Calculated properties

r2SCAN meta-GGA run on SrF2 in #225, (110) facet, C1 fluorite lattice cleaved at a 2.05 Å interlayer gap, 16.4 Å slab relaxed with 1×1 in-plane periodicity, Sr and F in the outer layer of each face (remark: may be a surface state) finished: ionization energy from the highest occupied level = 6.83 eV